Within r2SCAN meta-GGA, a neutral Si vacancy defect in 1T-silicon(IV) sulfide in P$\bar{3}$m1, No. 164 is found to have a total magnetic moment change ΔM upon vacancy formation of 0.00 μ_B.